At the PBEsol on r2SCAN geometries level, Al_Ni substitutional defect in amorphous Ni$_{60}$Nb$_{40}$ (mean value over the sites sampled) (remark: the same calculation in r2SCAN missed its lab check; a learned potential made the glass; only 1 site gave a value; sites were chosen for an easy hop of the host's atom) shows an excess activation energy of vacancy-mediated hopping over Ni's own (hop barrier difference less vacancy binding) of -0.26 eV.
According to r2SCAN-D4//ωB97X-D3(BJ), the electron-impact fragmentation of SiCl$_3$I gas into the cation SiCl$_2$I⁺ and the atomic anion Cl⁻ (remark: not checked against measurements) has a reaction threshold energy from thermochemistry at 0 K of 8.54 eV.
At the r2SCAN+rVV10 with HSE06 band edges level, interstitial Ni in h-BN (space group P63/mmc) (remark: a lower state may be missing; less sure for a partly filled d or f shell; an unsure finite-size correction; the host's gap may be too narrow) shows a (2+/+) level relative to the valence band maximum of 0.90 eV and a (2+/+) level's depth below the conduction band minimum of 4.61 eV.
According to PBEsol (partly with r2SCAN force constants) + T-matrix and Boltzmann transport, Fe substituting for Zn in wurtzite ZnO (defect conc. 1E20/cm3, q = +1, 5 unpaired e⁻, excl. free-carrier scattering) (remark: the same calculation in r2SCAN missed its lab check on dopants that give free carriers; the defect's scattering is probably a little low; leaves out scattering by the defect's spin or reorientation; the longest shear waves are probably too slow) has an avg. phonon-defect relaxation rate 1/τ$_{def}$ (f = 0.5 THz) of 0.0034 ns⁻¹ and an avg. phonon-defect relaxation rate 1/τ$_{def}$ (f = 1 THz) of 0.053 ns⁻¹.